{"compound": "hydrogen interstitial defect in amorphous In-Ga-Zn oxide of metal composition In:Ga:Zn = 2:2:1", "system": "sample-averaged", "method": "HISS + transition-state theory with r2SCAN prefactors", "remark": "a learned potential made the glass; the activation energy is too high, to judge by measurements", "log10 of the defect's diffusivity in cm²/s (at 100 °C, Fermi level at the conduction band minimum, with trapping at charge -1)": -19.4, "log10 of the defect's diffusivity in cm²/s (at 200 °C, Fermi level at the conduction band minimum, with trapping at charge -1)": -15.6, "log10 of the defect's diffusivity in cm²/s (at 300 °C, Fermi level at the conduction band minimum, with trapping at charge -1)": -13.1, "log10 of the defect's diffusivity in cm²/s (at 400 °C, Fermi level at the conduction band minimum, with trapping at charge -1)": -11.3}
{"compound": "interstitial H in amorphous In-Si oxide (In:Si = 14:1)", "system": "152-atom sample no. 4", "method": "r2SCAN + transition-state theory", "remark": "a learned potential made the glass; the activation energy is too high, to judge by measurements on In-Ga-Zn oxides", "log10 of the defect's diffusivity in cm²/s (charge +1, at 100 °C)": -15.1, "log10 of the defect's diffusivity in cm²/s (charge +1, at 200 °C)": -12.3, "log10 of the defect's diffusivity in cm²/s (charge +1, at 300 °C)": -10.5, "log10 of the defect's diffusivity in cm²/s (charge +1, at 400 °C)": -9.2}